Simulation summary

With r2SCAN ΔSCF on r2SCAN+rVV10 geometries, we obtain for an N atom (bonded to C and W) of intact adsorbed W(NtBu)2(NMe2)2 on bare, unpassivated (100) MgO (at a coverage of 0.57/nm²) (remark: its lab check passed, but had no case like this; less sure, as electrons probably drifted into a level that the hole pulls down) a BE(N 1s) relative to E_vac of the surface prior to adsorption (single-line experimental calibration) of 401.58 eV. With PBEsol ΔSCF on r2SCAN+rVV10 geometries, we obtain for a surface N atom (bonded to H and 3 Ga; level with the adsorbate-free surface's top heavy atom) beside reacted H2O2 (split into HO2 (on Ga) and H (on N)) on bare, unpassivated (10-10) GaN (at a coverage of 1.01/nm²) (remark: its lab check passed, but had no case like this; other products may be lower) a BE(N 1s) relative to E_vac of the surface prior to adsorption (single-line experimental calibration) of 402.91 eV and a ΔEB(N 1s) relative to the substrate line of 0.83 eV. Calculations on a surface N atom (bonded to 3 Al, and to Zr of the adsorbate; 0.1 Å above the adsorbate-free surface's top heavy atom) beside reacted ZrCp(NMe2)3 (split into C9H17N2Zr (on Al and N) and C2H6N (on Al)) on bare, unpassivated (10-10) AlN (at a coverage of 0.59/nm²) with HSE06 ΔSCF on r2SCAN+rVV10 geometries (remark: its lab check passed, but had no case like this; other products may be lower) yield a BE(N 1s) relative to E_vac of the surface prior to adsorption (single-line experimental calibration) of 401.57 eV and a ΔEB(N 1s) relative to the substrate line of 0.45 eV. Calculations on an N atom (bonded to 2 H and C, and to Hf of the surface; donating an H bond to O) of intact adsorbed aniline on hydroxylated (-111) surface of monoclinic HfO2 (2.3 terminal OH/nm², 2.3 bridging OH/nm², 2.3 H2O/nm²) (at a coverage of 0.76/nm²) with HSE06 ΔSCF on r2SCAN+rVV10 geometries (remark: its lab check passed, but had no case like this) yield a BE(N 1s) relative to E_vac of the surface prior to adsorption (single-line experimental calibration) of 405.07 eV. Calculations on an N atom (in a molecule with no bond to the surface; bonded to 2 C and Hf; one of 3 alike) of intact adsorbed HfCp(NMe2)3 on OH/H-terminated Si(100)-(2×1) (one of each per dimer, all OH on the same side of the dimer row) (at a coverage of 0.85/nm²) with r2SCAN ΔSCF on r2SCAN+rVV10 geometries (remark: its lab check passed, but had no case like this; the surface is metastable, as it has a lower form) yield a BE(N 1s) relative to E_vac of the surface prior to adsorption (single-line experimental calibration) of 402.94 eV. With PBEsol ΔSCF on r2SCAN+rVV10 geometries, we obtain for an N atom (in a molecule with no bond to the surface; bonded to 2 C and Ta; one of 3 alike) of intact adsorbed Ta(NtBu)(NEt2)3 on β-Si3N4(0001) with 6.0 NH2 and 6.0 NH per nm² (coverage 0.67 per nm²) (remark: its lab check passed, but had no case like this) a BE(N 1s) relative to E_vac of the surface prior to adsorption (single-line experimental calibration) of 402.18 eV and a ΔEB(N 1s) relative to the substrate line of 1.63 eV. Calculations on an N atom (bonded to 2 C and Zr) of intact adsorbed ZrCp(NMe2)3 on bare Ru(0001) (coverage 0.99 per nm²) with RPBE ΔSCF on r2SCAN+rVV10 geometries (remark: its lab check passed, but had no case like this; partly dissociated, with a bond stretched by over 18%; the hole is probably overscreened in this small cell; a charge-transfer final state, so the main line may lie higher) yield a N 1s core-level binding energy (CLBE, Fermi-level reference, aligned to one measured peak) of 398.01 eV. Calculations on an N atom (bonded to 2 C and Ti; N-C 1.45 Å, N-Ti 1.94 Å) of intact adsorbed Ti(NMe2)4 on clean (111) surface of copper (at a coverage of 0.67/nm²) with r2SCAN ΔSCF on r2SCAN+rVV10 geometries (remark: its lab check passed, but had no case like this; the hole is probably overscreened in this small cell; a charge-transfer final state, so the main line may lie higher) yield a N 1s core-level binding energy (CLBE, Fermi-level reference, aligned to one measured peak) of 398.17 eV.